DFT results

We ran r2SCAN+rVV10 on the (10-11) surface of Sn4Bi2P (R-3m) (7.4 Å film) (remark: doubtful) and found that its density of states within about 0.2 eV of the Fermi level is 0.429 states/eV per atom.

When TiZrTaSe6 (R3) is calculated with MGGAC, the density of states within about 0.2 eV of the Fermi level is 0.427 states/eV per atom.

When the Bi7La3 (100) surface (Cmmm) (9.7 Å thick) is calculated with HSE06, the density of states within about 0.2 eV of the Fermi level is 0.401 states/eV per atom.

We ran HSE06 on the (001) surface of La4Zn2O (I4/mmm) (14.6 Å film) and found that its density of states within about 0.2 eV of the Fermi level is 0.660 states/eV per atom.

When the PdCo4 (11-20) surface (R-3m) (8.9 Å thick) is calculated with PBEsol, the density of states within about 0.2 eV of the Fermi level is 1.002 states/eV per atom, the spin polarisation near the Fermi level is -67.17 % and the largest spin moment on one atom is 1.955 μB.

We ran optPBE-vdW on the ZnRh2Ir (100) surface (I4/mmm) (7.6 Å thick) and found that its density of states within about 0.2 eV of the Fermi level is 1.207 states/eV per atom.

We ran r²SCAN on the (10-10) surface of Sc3RuGa2Al3 (P-62m) (11.4 Å film) and found that its density of states within about 0.2 eV of the Fermi level is 0.655 states/eV per atom.

When the BiHfMg (100) surface (P4/nmm) (4.3 Å thick) is calculated with PBEsol, the density of states within about 0.2 eV of the Fermi level is 1.342 states/eV per atom.

We ran PBEsol on Pd3Te2 (Cmcm) and found that its density of states within about 0.2 eV of the Fermi level is 0.578 states/eV per atom.

When the (100) surface of Sc2Te (C2/m) (15.0 Å film) is calculated with HSE06, the density of states within about 0.2 eV of the Fermi level is 0.510 states/eV per atom.

We ran r2SCAN+D3(BJ) on a free-standing 2D crystal of ReW2S5Se (Cm) (N = 2 layers) and found that its density of states within about 0.2 eV of the Fermi level is 0.407 states/eV per atom.

When the UPS (100) surface (P4/nmm) (3.7 Å thick) is calculated with LDA+SOC, the density of states within about 0.2 eV of the Fermi level is 1.912 states/eV per atom, the largest spin moment on one atom is 1.965 μB and the largest orbital moment on one atom, in size is 2.379 μB.

We ran LDA on the ordered GaP0.5Sb0.5 (010) surface (C2/m) (5.5 Å thick) (remark: doubtful) and found that its density of states within about 0.2 eV of the Fermi level is 0.523 states/eV per atom.

When the Nb3B2 (101) surface (P4/mbm) (5.8 Å thick) is calculated with BEEF-vdW, the density of states within about 0.2 eV of the Fermi level is 0.690 states/eV per atom.

When Y2PdGe (Amm2) is calculated with HSE06, the density of states within about 0.2 eV of the Fermi level is 0.345 states/eV per atom and the mean Fermi velocity is 4.386 10⁵ m/s.

We ran r²SCAN on the InAgAu (110) surface (I4mm) (15.2 Å thick) and found that its density of states within about 0.2 eV of the Fermi level is 0.284 states/eV per atom.